First-principles data

Compound & Case & Method & Remark & Result \\
\hline
clean W(100) surface & one impact of a neutral 15 eV He atom, perpendicular impact on a slab at 0 K, lateral offsets of 1.27 Å from an uppermost W and 1.01 Å from W lying 1.5 Å below the top, depth positive below the highest host atom & r2SCAN molecular dynamics & one trajectory, not a mean & kinetic energy (KE) of the bombarding particle after 0.5 fs 14.96 eV; kinetic energy (KE) of the bombarding particle after 2.9 fs 14.84 eV; kinetic energy (KE) of the bombarding particle after 5.3 fs 14.55 eV; kinetic energy (KE) of the bombarding particle after 7.8 fs 13.77 eV; kinetic energy (KE) of the bombarding particle after 10.4 fs 10.82 eV; kinetic energy (KE) of the bombarding particle after 13.5 fs 9.00 eV \\
clean Pt(111) surface & one impact of a neutral 6.8 eV Xe atom, projectile launched 30° from the normal, aimed to miss one top-layer platinum atom by 0.85 Å and another by 1.93 Å, 0 K substrate, depths taken from the highest host atom, negative above it & r2SCAN molecular dynamics & one trajectory, not a mean & kinetic energy (KE) of the bombarding particle after 1.3 fs 6.86 eV; kinetic energy (KE) of the bombarding particle after 24 fs 6.91 eV; kinetic energy (KE) of the bombarding particle after 44.4 fs 6.92 eV; kinetic energy (KE) of the bombarding particle after 64.9 fs 6.64 eV; kinetic energy (KE) of the bombarding particle after 86.4 fs 5.33 eV; kinetic energy (KE) of the bombarding particle after 118.6 fs 1.45 eV \\
Si(100)-(2×1), with one Cl on each dimer atom & one impact of a neutral 25 eV Ar atom, incident along the normal, on a line that passes 1.91 Å from Si 1.2 Å below the top and 0.14 Å from Si 2.5 Å below the top, slab at 0 K, depths below the host's highest atom, negative above it & r2SCAN molecular dynamics & one trajectory, not a mean & kinetic energy (KE) of the bombarding particle after 37.3 fs 23.59 eV; kinetic energy (KE) of the bombarding particle after 43.4 fs 21.18 eV; kinetic energy (KE) of the bombarding particle after 57.3 fs 5.46 eV; kinetic energy (KE) of the bombarding particle after 103.3 fs 0.11 eV; kinetic energy (KE) of the bombarding particle after 269.2 fs 0.34 eV; kinetic energy (KE) of the bombarding particle after 389.2 fs 0.17 eV \\
initially bare Cu(111), after adding 9.1 Cl per nm² & one impact of a neutral 25 eV Ar atom, incident along the normal, on a line that passes 0.30 Å from Cu 0.5 Å below the top and 1.30 Å from Cu 2.5 Å below the top, slab at 0 K, depths below the host's highest atom, negative above it & r2SCAN molecular dynamics & one trajectory, not a mean & kinetic energy (KE) of the bombarding particle after 1.2 fs 25.06 eV; kinetic energy (KE) of the bombarding particle after 7.1 fs 25.02 eV; kinetic energy (KE) of the bombarding particle after 13 fs 24.85 eV; kinetic energy (KE) of the bombarding particle after 19 fs 24.34 eV; kinetic energy (KE) of the bombarding particle after 25.1 fs 19.99 eV; kinetic energy (KE) of the bombarding particle after 30.8 fs 2.46 eV \\
NH$_2$- and NH-terminated a-Si$_3$N$_4$ (rearranged structure) & one impact of a neutral 25 eV Ar atom, incident along the normal, aimed at a point 0.1 Å from the highest Si atom, on a line that passes 0.60 Å from H 0.7 Å above the top and 0.66 Å from N at the top, slab at 0 K, depths below the host's highest atom, negative above it & r2SCAN molecular dynamics & the total energy wasn't well conserved; one trajectory, not a mean; a learned potential made the glass & kinetic energy (KE) of the bombarding particle after 36.8 fs 6.47 eV; kinetic energy (KE) of the bombarding particle after 50.7 fs 2.40 eV; kinetic energy (KE) of the bombarding particle after 80.8 fs 0.79 eV; kinetic energy (KE) of the bombarding particle after 108.7 fs 1.09 eV; kinetic energy (KE) of the bombarding particle after 153.9 fs 1.73 eV; kinetic energy (KE) of the bombarding particle after 174.7 fs 1.74 eV \\
rearranged form of amorphous SiO2 with F & one impact of a neutral 25 eV Ar atom, incident along the normal, aimed at a point 0.1 Å from the middle of the widest gap between the top atoms, on a line that passes 1.84 Å from F 0.5 Å below the top and 1.56 Å from O 1.2 Å below the top, slab at 0 K, depths below the host's highest atom, negative above it & r2SCAN molecular dynamics & the total energy wasn't well conserved; one trajectory, not a mean; a learned potential made the glass & kinetic energy (KE) of the bombarding particle after 1.2 fs 25.02 eV; kinetic energy (KE) of the bombarding particle after 7.1 fs 24.92 eV; kinetic energy (KE) of the bombarding particle after 13 fs 24.17 eV; kinetic energy (KE) of the bombarding particle after 19.2 fs 21.53 eV; kinetic energy (KE) of the bombarding particle after 25.8 fs 18.16 eV; kinetic energy (KE) of the bombarding particle after 32.8 fs 17.71 eV \\
graphite(0001) & one impact of a neutral 5 eV Ar atom, incident at 60° from the normal, on a line that passes 1.79 Å from C at the top and 1.37 Å from C at the top, slab at 0 K, depths below the host's highest atom, negative above it & r2SCAN molecular dynamics & the total energy wasn't well conserved; one trajectory, not a mean & kinetic energy (KE) of the bombarding particle after 1.3 fs 5.03 eV; kinetic energy (KE) of the bombarding particle after 15.6 fs 4.99 eV; kinetic energy (KE) of the bombarding particle after 28.6 fs 4.82 eV; kinetic energy (KE) of the bombarding particle after 41.6 fs 4.46 eV; kinetic energy (KE) of the bombarding particle after 57.2 fs 3.80 eV; kinetic energy (KE) of the bombarding particle after 59.8 fs 3.71 eV \\
chlorinated monoclinic HfO2(-111), with 2.3 terminal Cl and 6.9 bridging Cl per nm² & one impact of a neutral 25 eV Ar atom, incident along the normal, aimed at a point 0.1 Å from the highest atom, which is Cl, on a line that passes 0.07 Å from Cl 2.1 Å above the top and 0.70 Å from Hf 0.2 Å below the top, slab at 0 K, depths below the host's highest atom, negative above it & r2SCAN molecular dynamics & one trajectory, not a mean & kinetic energy (KE) of the bombarding particle after 1.2 fs 25.01 eV; kinetic energy (KE) of the bombarding particle after 7.1 fs 24.90 eV; kinetic energy (KE) of the bombarding particle after 13.1 fs 23.71 eV; kinetic energy (KE) of the bombarding particle after 19.4 fs 16.45 eV; kinetic energy (KE) of the bombarding particle after 24.4 fs 6.51 eV; kinetic energy (KE) of the bombarding particle after 39.8 fs 0.21 eV \\
dimerized Si$_{0.5}$Ge$_{0.5}$(100) (2×1) with one Cl adsorbed on every dimer atom & one impact of a neutral 25 eV Ar atom, projectile launched perpendicular to the surface, aimed to miss chlorine at height 1.9 Å by 1.58 Å and silicon at depth 2.5 Å by 1.82 Å, 0 K substrate, negative depths lie above the highest host atom & r2SCAN molecular dynamics & the total energy wasn't well conserved; one trajectory, not a mean & kinetic energy (KE) of the bombarding particle after 33.3 fs 14.24 eV; kinetic energy (KE) of the bombarding particle after 41.2 fs 13.77 eV; kinetic energy (KE) of the bombarding particle after 85.5 fs 4.78 eV; kinetic energy (KE) of the bombarding particle after 190.2 fs 3.39 eV; kinetic energy (KE) of the bombarding particle after 271.2 fs 3.11 eV; kinetic energy (KE) of the bombarding particle after 352.2 fs 3.45 eV \\
bare Mo(110) & one impact of a neutral 25 eV Ar atom, incident along the normal, aimed at a point 0.1 Å from the middle of the widest gap between the top atoms, on a line that passes 1.56 Å from Mo at the top and 1.72 Å from Mo at the top, slab at 0 K, depths below the host's highest atom, negative above it & r2SCAN molecular dynamics & one trajectory, not a mean & kinetic energy (KE) of the bombarding particle after 48.8 fs 1.11 eV; kinetic energy (KE) of the bombarding particle after 116.5 fs 1.88 eV; kinetic energy (KE) of the bombarding particle after 137.1 fs 2.28 eV; kinetic energy (KE) of the bombarding particle after 156.3 fs 2.44 eV; kinetic energy (KE) of the bombarding particle after 193.9 fs 2.49 eV \\